HSE06 on r2SCAN geometries predicts that interstitial H (charge 0; as H on metal; nearest metals Zn at 1.7 Å, Zn at 1.8 Å, In at 3.0 Å, Zn at 3.1 Å and Ga at 3.5 Å) in low-density amorphous structure of InGaZnO4 at 5.24 grams per cubic centimetre (remark: not checked against measurements; a learned potential made the glass; the structure isn't a minimum in HSE06; this form is never the stable one in HSE06) has a standard deviation of the full EPR spectrum due to In, Ga and H hyperfine splittings of 16.8 mT, a standard deviation of the complete electron paramagnetic resonance line shape from hyperfine coupling to all indium, gallium and hydrogen nuclei but the single largest contributor of 7.0 mT and a fractional spin participation ratio in a supercell of approximately 170 atoms of 0.043.